Calculated properties

crystal & space group & system & theory & remark & result \\
\hline
trigonal SrMoTeO$_{6}$ & P312 & - & r2SCAN & - & conduction-band effective mass 2.11 m_0 \\
cubic CoIrAl & F$\bar{4}$3m & - & SOGGA & - & net magnetization 0.71 Bohr magnetons per atom \\
monoclinic TiAsTe$_{4}$ & P2/m & - & r²SCAN+D3(BJ) & doubtful: the k-mesh, or the interpolation on it, may be too coarse & N(E) within ~0.2 eV of E$_{F}$ 0.441 states/eV per atom \\
triclinic C$_{22}$H$_{12}$O$_{4}$ & P$\bar{1}$ & - & rVV10 & doubtful: the cell isn't fully relaxed; without LO-TO splitting & highest-frequency Γ mode without LO–TO splitting 3134 cm^-1 \\
orthorhombic AuZn$_{3}$ & Pmm2 & - & PBEsol & - & B$_{0}$ 119 GPa \\
monoclinic C$_{10}$H$_{10}$F$_{6}$BrN$_{2}$P & C2/m & - & MVS & - & calculated E$_{gap}$ 4.73 eV \\
rhombohedral ZnGa$_{2}$SnO$_{6}$ & R3 & +2% uniaxial deformation along [11$\bar{2}$0] & r2SCAN & - & mean atomic volume 10.6 Å³ per atom \\
tetragonal TaMoN & P4/nmm & - & rSCAN & - & calculated E$_{gap}$ 0.00 eV \\